According to DD-r2SCAN, substitutional osmium on the gallium site in monoclinic InGaZnO₄ [P2/m, No. 10] (no cation disorder, lowest-energy defect geometry at each charge) (remark: the supercell may bias an open shell's anisotropy; not checked against measurements) has a dΔE_f/dε for (001) in-plane biaxial strain (positive in tension), q = +2, εF = 0 at the VBM of 42 meV/% and a ∂E_form/∂ε for [100] uniaxial loading with free lateral relaxation, tensile strain positive, charge +2, Fermi energy at the VBM of 1 meV/%. According to HSEsol, substitutional palladium on the silicon site in α-quartz SiO₂ [P3₂21, No. 154] (ground-state structure at each charge state q) (remark: the spin is unsure; the supercell may bias an open shell's anisotropy; not checked against measurements) has a biaxial strain coefficient of the formation energy, (001) plane, tensile strain positive, charge state q = 0 of 34 meV/%, a lowest slope of formation energy vs. tensile strain among defect orientations, uniaxial stress along [100], charge 0 of -27 meV/% and a strain derivative of the defect formation energy for uniaxial stress along [100] (tensile strain positive), charge state 0, maximum over defect orientations of 39 meV/%. According to HSE06 hybrid DFT, Ni on Si's site in Si2N2O [Cmc21] (in its lowest form at each charge) (remark: the spin is unsure; the supercell may bias an open shell's anisotropy; not checked against measurements) has a biaxial strain coefficient of the formation energy, (001) plane, tensile strain positive, charge state q = 0 of -115 meV/% and a slope of defect formation energy vs. axial tensile strain, uniaxial stress in the [100] direction, q = 0 of -63 meV/%. According to r2SCAN meta-GGA, substitutional mercury on the magnesium site in MgO (ground-state structure at each charge state q) (remark: the supercell may bias an open shell's anisotropy; not checked against measurements) has a min. slope of formation energy vs. (001) biaxial tensile strain across orientational variants of the defect, q = +1, EF = VBM of -194 meV/%, an upper bound over defect orientations of the formation energy change per unit tensile biaxial strain in the (001) plane, charge +1, Fermi level at VBM of -100 meV/%, a strain derivative of the defect formation energy for uniaxial stress along [110] (tensile strain positive), charge state +1, EF at the VBM, minimum over defect orientations of -92 meV/% and a max. dE_f/dε over orientations (uniaxial stress ∥ [110], tensile ε > 0, q = +1, EF = E_VBM) of -47 meV/%. According to HSE06 hybrid DFT, hydrogen at an interstitial site neighboring substitutional titanium on the hafnium site in m-HfO₂ (ground-state structure at each charge state q) (remark: the supercell may bias an open shell's anisotropy; not checked against measurements) has a biaxial strain coefficient of the formation energy, (001) plane, tensile strain positive, charge state q = 0 of -4 meV/% and a slope of defect formation energy vs. axial tensile strain, uniaxial stress in the [100] direction, q = 0 of -12 meV/%. At the r2SCAN meta-GGA level, C on Si's site next to O on N's site in beta-Si3N4 [P63/m] (in its lowest form at each charge) (remark: the supercell may bias an open shell's anisotropy; not checked against measurements) shows a biaxial strain coefficient of the formation energy, (001) plane, tensile strain positive, charge state q = 0 of 18 meV/%, a lowest slope of formation energy vs. tensile strain among defect orientations, uniaxial stress along [100], charge 0 of -73 meV/% and a strain derivative of the defect formation energy for uniaxial stress along [100] (tensile strain positive), charge state 0, maximum over defect orientations of 112 meV/%. According to HSE06 hybrid DFT, substitutional cobalt on the indium site in cubic In₂O₃ (ground-state structure at each charge state q) (remark: the supercell may bias an open shell's anisotropy; not checked against measurements) has a dΔE_f/dε for (001) in-plane biaxial strain (positive in tension), q = +1, εF = 0 at the VBM of 131 meV/%, a strain derivative of the defect formation energy for uniaxial stress along [110] (tensile strain positive), charge state +1, EF at the VBM, minimum over defect orientations of 28 meV/% and a max. dE_f/dε over orientations (uniaxial stress ∥ [110], tensile ε > 0, q = +1, EF = E_VBM) of 61 meV/%. At the r2SCAN meta-GGA level, hydrogen at an interstitial site neighboring substitutional tungsten on the hafnium site in monoclinic HfZrO₄ [Pc, No. 7] (ordered phase of the alloy, minimum-energy defect configuration at each q) (remark: the supercell may bias an open shell's anisotropy; not checked against measurements) shows a biaxial strain coefficient of the formation energy, (001) plane, tensile strain positive, charge state q = 0 of -3 meV/% and a slope of defect formation energy vs. axial tensile strain, uniaxial stress in the [100] direction, q = 0 of 12 meV/%. According to HSE06 hybrid DFT, substitutional rhenium on the gallium site in β-Ga₂O₃ (ground-state structure at each charge state q) (remark: the supercell may bias an open shell's anisotropy; not checked against measurements) has a dΔE_f/dε for (001) in-plane biaxial strain (positive in tension), q = +3, εF = 0 at the VBM of -76 meV/% and a ∂E_form/∂ε for [100] uniaxial loading with free lateral relaxation, tensile strain positive, charge +3, Fermi energy at the VBM of 32 meV/%. According to HSE06 hybrid DFT, hydrogen at an interstitial site neighboring an oxygen vacancy in tetragonal HfSiO₄ [I4₁/amd, No. 141] (ground-state structure at each charge state q) (remark: the supercell may bias an open shell's anisotropy; not checked against measurements) has a dΔE_f/dε for (001) in-plane biaxial strain (positive in tension), q = -2, εF = 0 at the VBM of 30 meV/%, a strain derivative of the defect formation energy for uniaxial stress along [100] (tensile strain positive), charge state -2, EF at the VBM, minimum over defect orientations of -23 meV/% and a max. dE_f/dε over orientations (uniaxial stress ∥ [100], tensile ε > 0, q = -2, EF = E_VBM) of 52 meV/%. According to HSE06 hybrid DFT, Nb on Al's site in alpha-Al2O3 [R-3c] (in its lowest form at each charge) (remark: the supercell may bias an open shell's anisotropy; not checked against measurements) has a dΔE_f/dε for (001) in-plane biaxial strain (positive in tension), q = +1, εF = 0 at the VBM of -164 meV/%, a strain derivative of the defect formation energy for uniaxial stress along [100] (tensile strain positive), charge state +1, EF at the VBM, minimum over defect orientations of -73 meV/% and a max. dE_f/dε over orientations (uniaxial stress ∥ [100], tensile ε > 0, q = +1, EF = E_VBM) of -40 meV/%. According to r2SCAN meta-GGA, substitutional nitrogen on the oxygen site in cuprite Cu₂O (ground-state structure at each charge state q) (remark: the supercell may bias an open shell's anisotropy; not checked against measurements) has a min. slope of formation energy vs. (001) biaxial tensile strain across orientational variants of the defect, q = +1, EF = VBM of -23 meV/%, an upper bound over defect orientations of the formation energy change per unit tensile biaxial strain in the (001) plane, charge +1, Fermi level at VBM of 44 meV/%, a strain derivative of the defect formation energy for uniaxial stress along [110] (tensile strain positive), charge state +1, EF at the VBM, minimum over defect orientations of -12 meV/% and a max. dE_f/dε over orientations (uniaxial stress ∥ [110], tensile ε > 0, q = +1, EF = E_VBM) of 9 meV/%. At the DD-r2SCAN level, substitutional chromium on the titanium site in anatase (TiO₂) (ground-state structure at each charge state q) (remark: the supercell may bias an open shell's anisotropy; not checked against measurements) shows a dΔE_f/dε for (001) in-plane biaxial strain (positive in tension), q = +1, εF = 0 at the VBM of 57 meV/%, a strain derivative of the defect formation energy for uniaxial stress along [100] (tensile strain positive), charge state +1, EF at the VBM, minimum over defect orientations of -3 meV/% and a max. dE_f/dε over orientations (uniaxial stress ∥ [100], tensile ε > 0, q = +1, EF = E_VBM) of 49 meV/%. At the DD-r2SCAN level, hydrogen at an interstitial site neighboring an oxygen vacancy in zircon-type ZrSiO₄ (ground-state structure at each charge state q) (remark: the supercell may bias an open shell's anisotropy; not checked against measurements) shows a dΔE_f/dε for (001) in-plane biaxial strain (positive in tension), q = -2, εF = 0 at the VBM of 30 meV/%, a strain derivative of the defect formation energy for uniaxial stress along [100] (tensile strain positive), charge state -2, EF at the VBM, minimum over defect orientations of -31 meV/% and a max. dE_f/dε over orientations (uniaxial stress ∥ [100], tensile ε > 0, q = -2, EF = E_VBM) of 59 meV/%. According to r2SCAN meta-GGA, fluorine at an interstitial site neighboring substitutional fluorine on the oxygen site in monoclinic ZrO₂ [P2₁/c, No. 14] (ground-state structure at each charge state q) (remark: the supercell may bias an open shell's anisotropy; not checked against measurements) has a dΔE_f/dε for (001) in-plane biaxial strain (positive in tension), q = +1, εF = 0 at the VBM of 56 meV/% and a ∂E_form/∂ε for [100] uniaxial loading with free lateral relaxation, tensile strain positive, charge +1, Fermi energy at the VBM of 21 meV/%. At the DD-r2SCAN level, N on O's site next to N on O's site in hexagonal La2O3 [P-3m1] (in its lowest form at each charge) (remark: the supercell may bias an open shell's anisotropy; not checked against measurements) shows a dΔE_f/dε for (001) in-plane biaxial strain (positive in tension), q = +2, εF = 0 at the VBM of -87 meV/%, a strain derivative of the defect formation energy for uniaxial stress along [100] (tensile strain positive), charge state +2, EF at the VBM, minimum over defect orientations of -34 meV/% and a max. dE_f/dε over orientations (uniaxial stress ∥ [100], tensile ε > 0, q = +2, EF = E_VBM) of -7 meV/%.